Simulation summary

We ran r2SCAN on r2SCAN+rVV10 geometries on an O atom (bonded to N, and to Hf of the surface) of intact adsorbed N2O on clean m-HfO₂(1̄11) (coverage 0.76 per nm²) and found that its Bader charge of O (ground state) is -0.42 e. We ran r2SCAN on r2SCAN+rVV10 geometries on a surface O atom (bonded to H and Si, and to W of the adsorbate; donating an H bond to O; 0.1 Å below the adsorbate-free surface's top heavy atom) beside the adsorbed product of the step O-WCl4* + H2O → O-WCl3(OH)* + HCl (earlier: WCl5 binds at O-H and loses Cl as HCl) on SiO₂(101) (α-cristobalite, single SiOH: 4.9 nm⁻²) (coverage 0.61 per nm²) (remark: the product may have lower forms) and found that its Bader charge of O (ground state) is -1.46 e and its Bader charge of O (with the core hole, counting its charge) is -0.91 e. When Zr on Ga's site in InGaZnO4 (P2/m) (Ga and Zn ordered in rows, charge +1, atom: O with 1 Ga at 1.90 Å, 1 Zr at 2.00 Å and 2 Zn at 2.00 to 2.44 Å, 2.0 Å from the defect) is calculated with r²SCAN, the Bader charge of O (ground state) is -1.30 e and the change in the Bader charge of O (from the perfect crystal) is 0.00 e. We ran r2SCAN on r2SCAN+rVV10 geometries on a surface O atom (bonded to 2 Mo, and to Hf of the adsorbate; 0.5 Å above the adsorbate-free surface's top heavy atom) beside the adsorbed product of the step HfCl4 → HfCl3* + Cl* on Mo(110) surface with a 1/2 ML (2×1) oxygen overlayer in threefold sites (coverage 0.89 per nm²) (remark: the product may have lower forms) and found that its Bader charge of O (ground state) is -1.18 e and its Bader charge of O (with the core hole, counting its charge) is -0.78 e. When the Ge-F pair (Ge_Zr–Fᵢ) in baddeleyite (ZrO₂) (charge -1, on the O site with 3 Zr at 2.05 to 2.16 Å) is calculated with r²SCAN, the Bader charge of O (one atom 3.7 Å from the defect's centre) is -1.33 e, the Bader charge of O (one atom 3.8 Å from the defect's centre) is -1.34 e and the Bader charge of Zr (one atom 3.9 Å from the defect's centre) is 2.67 e. We ran r2SCAN on r2SCAN+rVV10 geometries on a surface O atom (bonded to H and Zn; accepting an H bond from O; 0.6 Å above the adsorbate-free surface's top heavy atom) beside intact adsorbed acetic acid on hydroxylated wurtzite ZnO(0001) surface with 5.6 OH per nm² in bridge sites (coverage 0.92 per nm²) (remark: the slab has an unscreened polarization field; at best metastable, as a reacted form is lower; a bond of the surface opens) and found that its Bader charge of O (ground state) is -1.28 e and its Bader charge of O (with the core hole, counting its charge) is -0.77 e. We ran r2SCAN on r2SCAN+rVV10 geometries on a surface O atom (bonded to 2 Al, and to Mo of the adsorbate; accepting an H bond from O; 0.1 Å above the adsorbate-free surface's top heavy atom) beside the adsorbed product of the step O-H* + Mo(NtBu)2(NMe2)2 → O-Mo(NtBu)2(NMe2)* + HNMe2 on hydroxylated alpha-phase Al₂O₃ (0001) with 15.3 × 10¹⁴ bridging OH groups per cm² (coverage 0.73 per nm²) (remark: the product may have lower forms) and found that its Bader charge of O (ground state) is -1.35 e and its Bader charge of O (with the core hole, counting its charge) is -0.84 e. We ran r²SCAN on the Al-vacancy pair (Al_Ga–V_Ga) in monoclinic Ga₂O₃ (charge -3, on the Ga site with 4 O at 1.84 to 1.87 Å) and found that its Bader charge of O (mean over 6 atoms 1.9 Å from the defect's centre) is -1.38 e, its Bader charge of Ga (mean over 4 atoms 2.8 Å from the defect's centre) is 1.96 e, its Bader charge of Ga (mean over 3 atoms 3.4 Å from the defect's centre) is 1.90 e and its Bader charge of O (mean over 2 atoms 3.8 Å from the defect's centre) is -1.27 e. When an O atom (bonded to C, and to Ir of the surface; one of 2 alike) of intact adsorbed W(CO)6 on clean (111) surface of iridium (coverage 0.98 per nm²) is calculated with r2SCAN on r2SCAN+rVV10 geometries (remark: at best metastable, as a reacted form is lower), the Bader charge of O (ground state) is -1.12 e, the Bader charge of O (with the core hole, counting its charge) is -0.75 e and the adsorbate's gain of Bader electrons with the core hole (which overstates the charge transfer) is 0.84.